Simulation summary

(100) Fe5Co3 surface (space group I4/mmm, tetragonal), 9.9 Å film by r2SCAN → E_surf 2.71 J/m2
Au4In (space group I4/m), (100) surface, 13.2 Å film by PBEsol → E_surf 0.99 J/m2
(101) W3RuIr2 surface (space group P4/mmm, tetragonal), 10.7 Å film by TM (remark: doubtful: it includes the strain energy of another functional's geometry) → E_surf 3.83 J/m2
CsHS (space group I4/m), (101) surface, 12.0 Å film by r2SCAN → E_surf 0.19 J/m2
(001) V2Pd3 surface (space group Cmcm, orthorhombic), 8.7 Å film by PBEsol → E_surf 1.97 J/m2
(010) TaW2Mo surface (space group Immm, orthorhombic), 6.7 Å film by PET-OMat-S (machine-learned potential) → E_surf 3.02 J/m2
(100) CuAl2-type Ta2Ni surface, 12.3 Å film by WC (remark: doubtful: it includes the strain energy of another functional's geometry) → E_surf 3.29 J/m2
(110) CmO2 surface (space group Fm-3m, cubic), 9.5 Å film by PBEsol → E_surf 1.16 J/m2
(110) KHgTlTe surface (space group F-43m, cubic), 11.3 Å film by vdW-DF-cx (remark: doubtful: it includes the strain energy of another functional's geometry) → E_surf 0.42 J/m2
(11-20) TiCoAl2 surface (space group R3m, rhombohedral), 7.1 Å film by PBEsol → E_surf 1.50 J/m2
(101) Hf5Fe4Pd surface (space group P4/mmm, tetragonal), 9.1 Å film by PBEsol → E_surf 2.74 J/m2
(100) TiTaCu surface (space group P4/nmm, tetragonal), 6.4 Å film by optB88-vdW (remark: doubtful: it includes the strain energy of another functional's geometry) → E_surf 2.37 J/m2